DFT results

GaAlIn₂O₆ (Cm), (100)-plane biaxial strain: +3% / PET-OMat-S (machine-learned potential) / E_strained − E_unstrained 9.038 meV per atom / mean in-plane stress (negative in compression) 4.447 GPa
BaBPF10 (P-62m), +1.5% biaxial strain in the (0001) plane, other dimensions held / DFT-PBE / E_strained − E_unstrained 0.975 meV per atom / mean in-plane stress (negative in compression) 0.953 GPa
GaAlB2N4 (Cm), -2.4% biaxial strain in the (001) plane / PET-OMAD-S+D3(BJ) (machine-learned potential) / E_strained − E_unstrained 16.46 meV per atom / mean in-plane stress (negative in compression) -14.08 GPa
ordered CdS₀.₅Se₀.₅ (I2₁2₁2₁), (001)-plane biaxial strain: +2% / Stillinger-Weber (force field) / E_strained − E_unstrained 6.577 meV per atom / mean in-plane stress (negative in compression) 1.968 GPa
MnFe2 (Fmmm), -3% biaxial strain in the (001) plane / MEAM (force field) / E_strained − E_unstrained 23.74 meV per atom / mean in-plane stress (negative in compression) -11.32 GPa
GeSi₂N₄ (Pm), sheared by +1.12% between the [001] and [010] axes / PET-MAD-S 1.6 (machine-learned potential) / E_strained − E_unstrained 0.409 meV per atom / stress in shear 1.058 GPa
Al₄P₂AsSb (Pmm2), +1% uniaxial deformation along [100] / GFN1-xTB (tight binding) / E_strained − E_unstrained 0.604 meV per atom / uniaxial stress (tension positive) 0.860 GPa
Cd3SSeTe (Imm2), -1% biaxial strain in the (001) plane / Stillinger-Weber (force field) / E_strained − E_unstrained 1.419 meV per atom / mean in-plane stress (negative in compression) -0.812 GPa
ordered Mg₀.₂Zn₀.₈O (I-4m2), (110)-plane biaxial strain: +3% / MACE-MPA-0 (machine-learned potential) / E_strained − E_unstrained 6.771 meV per atom / mean in-plane stress (negative in compression) 2.804 GPa
ordered Hf₀.₇₅Zr₀.₂₅O₂ (P-4m2), -3% (001) biaxial strain, out-of-plane dimension fixed / PET-OMat-S (machine-learned potential) / E_strained − E_unstrained 39.43 meV per atom / mean in-plane stress (negative in compression) -19.84 GPa
MoSe2, sheet, +2.4% uniaxial strain in its plane, at right angles to a shortest lattice vector, other dimensions held / GFN1-xTB (tight binding) / E_strained − E_unstrained 4.329 meV per atom / uniaxial stress (tension positive) 1.716 N/m
ordered Ge₀.₂₅Si₀.₇₅O₂ (Cmmm), (001)-plane biaxial strain: +1% / MACE-MPA-0 (machine-learned potential) / E_strained − E_unstrained 2.170 meV per atom / mean in-plane stress (negative in compression) 4.009 GPa
RuHfBa₂O₆ (P4/mmm), (001)-plane biaxial strain: -1.6% / SevenNet-0 (machine-learned potential) (remark: not the ground state) / E_strained − E_unstrained 6.603 meV per atom / mean in-plane stress (negative in compression) -4.756 GPa
HgCd₂F₆ (Immm), (100)-plane biaxial strain: -2% / SevenNet-l3i5 (machine-learned potential) / E_strained − E_unstrained 3.763 meV per atom / mean in-plane stress (negative in compression) -2.174 GPa
ordered PtGe₀.₁₂₅Si₀.₈₇₅ (Pm), (010)-plane biaxial strain: -2.25% / PET-OMat-S (machine-learned potential) / E_strained − E_unstrained 9.917 meV per atom / mean in-plane stress (negative in compression) -4.670 GPa
ordered W₀.₅Mo₀.₅Se₂ (P-3m1), -1% uniaxial deformation along [11-20] / GFN1-xTB (tight binding) / E_strained − E_unstrained 0.911 meV per atom / uniaxial stress (tension positive) -1.527 GPa
ScY₃Si₆N₈O₆ (Cm), -1% uniaxial deformation along [100] / SevenNet-0 (machine-learned potential) / E_strained − E_unstrained 0.919 meV per atom / uniaxial stress (tension positive) -2.471 GPa
Pd₇Se₂ (P2₁/c), -3.6% (010) biaxial strain, out-of-plane dimension fixed / PET-OMat-S (machine-learned potential) / E_strained − E_unstrained 40.68 meV per atom / mean in-plane stress (negative in compression) -12.57 GPa
Hf4Ti3N7 (C2/m), -2% uniaxial strain along [010] / PET-OMAD-S (machine-learned potential) / E_strained − E_unstrained 4.869 meV per atom / uniaxial stress (tension positive) -7.420 GPa
CdI2-type MgI₂, +1.6% (0001) biaxial strain, out-of-plane dimension fixed / rVV10 / E_strained − E_unstrained 3.317 meV per atom / mean in-plane stress (negative in compression) 0.921 GPa
ordered Ge₀.₇₅Si₀.₂₅ (P3m1), (0001)-plane biaxial strain: -1.5% / PW91 / E_strained − E_unstrained 5.826 meV per atom / mean in-plane stress (negative in compression) -2.767 GPa
Hf₂K₂O₅ (Pnna), (001)-plane biaxial strain: -1.5% / DFT-PBEsol / E_strained − E_unstrained 4.907 meV per atom / mean in-plane stress (negative in compression) -3.391 GPa
kesterite-type SnZnCu₂Se₄, (100)-plane biaxial strain: +3% / SevenNet-0 (machine-learned potential) / E_strained − E_unstrained 5.929 meV per atom / mean in-plane stress (negative in compression) 1.312 GPa
Nb₃TaTi₂N₆ (Cm), (100)-plane biaxial strain: +2.4% / DFT-PBE / E_strained − E_unstrained 23.31 meV per atom / mean in-plane stress (negative in compression) 13.07 GPa
Zr₂HfCN₂ (Imm2), sheared by +1.8% between the [010] and [100] axes / SevenNet-0 (machine-learned potential) / E_strained − E_unstrained 1.205 meV per atom / stress in shear 1.730 GPa
CoNiSi4 (R-3m), +1% biaxial strain in the (0001) plane / GFN1-xTB (tight binding) / E_strained − E_unstrained 1.803 meV per atom / mean in-plane stress (negative in compression) 1.885 GPa
trigonal Te (P3₂21), +1.6% (0001) biaxial strain, out-of-plane dimension fixed / r2SCAN+D3(BJ) / E_strained − E_unstrained 1.845 meV per atom / mean in-plane stress (negative in compression) 0.542 GPa
Ti2CoCu (P4/mmm), +6.75% shear strain between [100] and [001] / EAM (force field) / E_strained − E_unstrained 18.02 meV per atom / stress in shear 5.910 GPa
Pb₂GeSe₃ (P-3m1), (10-10)-plane biaxial strain: +1% / DFT-PBEsol / E_strained − E_unstrained 1.468 meV per atom / mean in-plane stress (negative in compression) 0.953 GPa
NbV₂TiO₈ (C2/m), (010)-plane biaxial strain: -1% / PET-OMat-S (machine-learned potential) / E_strained − E_unstrained 1.896 meV per atom / mean in-plane stress (negative in compression) -2.716 GPa
MnFeB2 (P21/m), +1% biaxial strain in the (001) plane / MACE-MPA-0 (machine-learned potential) / E_strained − E_unstrained 2.353 meV per atom / mean in-plane stress (negative in compression) 4.783 GPa
In5AlP4As2 (P3m1), -3% biaxial strain in the (0001) plane, other dimensions held / MACE-MPA-0 (machine-learned potential) / E_strained − E_unstrained 24.89 meV per atom / mean in-plane stress (negative in compression) -5.345 GPa